Computed values

We ran DFT (r2SCAN) on the barium tin titanium oxide Ba2SnTiO6 [P4mm] (+4.5% shear strain between [001] and [100]) and found that its strain energy per atom is 9.228 meV per atom and its shearing stress is 4.834 GPa.
When cadmium zirconate [R3c] (+3% uniaxial strain along [1-100]) is calculated with MACE-MPA-0 (machine-learned potential), the strain energy per atom is 6.270 meV per atom and the uniaxial stress (+ tensile, − compressive) is 4.979 GPa.
We ran DFT (LDA) on ordered MoS1.5Se0.5 [P-3m1] (+3% biaxial strain in the (0001) plane) and found that its strain energy per atom is 26.54 meV per atom and its average in-plane normal stress (+ tensile, − compressive) is 7.569 GPa.
We ran PBE+D3(BJ) on Pt2SSe3 [P3m1] (+1.2% uniaxial strain along [11-20]) and found that its strain energy per atom is 1.202 meV per atom and its uniaxial stress (+ tensile, − compressive) is 1.686 GPa.
We ran DFT-PBE on ordered Ba0.5Sr0.5F2 [P4/mmm] (+2% biaxial strain in the (100) plane, other dimensions held) and found that its strain energy per atom is 6.047 meV per atom and its average in-plane normal stress (+ tensile, − compressive) is 2.470 GPa.
We ran DFT-PBEsol on TiNbCo4 [F-43m] (+1.2% biaxial strain in the (111) plane) (remark: doubtful) and found that its strain energy per atom is 4.351 meV per atom.
When the Na-In-Hg-Pb compound Na8InHg3Pb4 [P-6m2] (+3% biaxial strain in the (0001) plane, other dimensions held) is calculated with DFT (r2SCAN) (remark: doubtful: it includes the strain energy of another functional's geometry), the strain energy per atom is 24.11 meV per atom.
When CuAu-I-type GaSb0.5As0.5 (-0.5% biaxial strain in the (001) plane) is calculated with DFT-PBE, the strain energy per atom is 0.454 meV per atom and the average in-plane normal stress (+ tensile, − compressive) is -0.456 GPa.
When the sodium ruthenium iridium oxide Na4RuIrO6 [C2] (+0.5% uniaxial strain along [100]) is calculated with MACE-MPA-0+D3(BJ) (machine-learned potential), the strain energy per atom is 0.128 meV per atom and the uniaxial stress (+ tensile, − compressive) is 0.723 GPa.
When the strontium calcium ruthenium oxide SrCaRu2O6 [I-42m] (-1.5% uniaxial strain along [100]) is calculated with SevenNet-l3i5 (machine-learned potential), the strain energy per atom is 1.136 meV per atom and the uniaxial stress (+ tensile, − compressive) is -2.000 GPa.
We ran optB88-vdW on ordered Ge0.625Si0.375 [Cm] (+3% biaxial strain in the (001) plane, other dimensions held) and found that its strain energy per atom is 19.60 meV per atom and its average in-plane normal stress (+ tensile, − compressive) is 4.267 GPa.
When ordered Cd0.5Zn0.5Te [P3m1] (-0.8% biaxial strain in the (0001) plane) is calculated with bond-order (force field), the strain energy per atom is 0.611 meV per atom and the average in-plane normal stress (+ tensile, − compressive) is -0.502 GPa.
We ran DFT-PBEsol on ordered Mg0.2Zn0.8O [Imm2] (+2.4% uniaxial strain along [010]) and found that its strain energy per atom is 2.209 meV per atom and its uniaxial stress (+ tensile, − compressive) is 2.519 GPa.
We ran SevenNet-l3i5 (machine-learned potential) on Ge13Si [R3m] (+3% biaxial strain in the (10-10) plane) and found that its strain energy per atom is 13.38 meV per atom and its average in-plane normal stress (+ tensile, − compressive) is 2.912 GPa.
We ran SevenNet-0+D3(BJ) (machine-learned potential) on germanium(IV) bromide [P-43m] (+1.5% biaxial strain in the (001) plane) and found that its strain energy per atom is 0.394 meV per atom and its average in-plane normal stress (+ tensile, − compressive) is 0.117 GPa.
We ran DFT-PBEsol on the lithium silver tantalum oxide LiAgTa2O6 [R32] (+1.5% biaxial strain in the (0001) plane) and found that its strain energy per atom is 3.515 meV per atom and its average in-plane normal stress (+ tensile, − compressive) is 3.492 GPa.